indium phosphide, Se_P-V_In, charge -1, spin 1/2, about Cs symmetry, nucleus: P with 3 In at 2.55 Å, with the most spin by DD-PBE0 on HSE06 geometries -> net spin on the atom (in its Voronoi cell) 0.688 electrons
amorphous In-Ga-Zn-O (In:Ga:Zn = 1:4:1), In atom (with a share of the trapped electrons; neighbours O at 2.16, 2.17, 2.24 and 2.31 Å; nearest metal Ga at 2.94 Å; 1.8 Å from the defect) at an O vacancy holding one H (charge -1; as H on metal; the missing O was bonded to 1 In and 2 Ga; nearest metals In at 1.8 Å, Ga at 1.8 Å, Ga at 2.4 Å, Ga at 3.2 Å and Ga at 3.3 Å) by LAK on r²SCAN geometries (remark: such values missed their lab check, which had only other elements; a learned potential made the glass; metals trap two of the electrons, and in HSE06 such forms are almost never as stable as charge +1; the sign means little, as η is near 1) -> quadrupole coupling C_Q of ¹¹⁵In -102 MHz, field-gradient asymmetry η 0.91